DFT results

Formula	Symmetry	Case	Functional	Remark	Result
(10-10) Zr6ZnSb2 surface	P-62m, #189	slab thickness = 19.8 Å	r2SCAN+SOC	-	density of states within about 0.2 eV of the Fermi energy 0.793 states/eV per atom
Sc4FeCo3	-	(100)-oriented film, thickness ≈ 9 Å, indexed as {110} in the underlying cubic cell, Ru substituted for the outermost Co	r2SCAN	doubtful	work function Φ 4.13 eV
ScIn2AlN4	I-4, #82	-	PBEsol	-	theoretical E_g (direct) 1.913 eV
(100) ScBiO3 surface	P2_1/c, #14	slab thickness = 13.0 Å	r2SCAN	-	γ_surf 0.53 J/m^2
TaNb2MoS8	P-6m2	neutral Nb interstitial, 48-atom cell	LDA	-	density of states within about 0.4 eV of the Fermi energy 0.370 states/eV per atom; total spin magnetic moment of the cell 0.001 μB; max. atomic spin moment m_s 0.000 μB
(10-10) LaAu2AgAl2 surface	P-3m1, #164	slab thickness = 11.5 Å	rev-vdW-DF2	-	density of states within about 0.2 eV of the Fermi energy 0.624 states/eV per atom
W3Mo3RhPt	P-4m2, #115	neutral antisite Rh on the Pt sublattice (Rh_Pt), relative to the pure elements, supercell of 32 atoms	rMS-RPBEl	doubtful: it includes the strain energy of another functional's geometry	E_form 0.76 eV
TiInNi2O6	R3, #146	-	SCAN	-	magnetic moment 0.30 μB/atom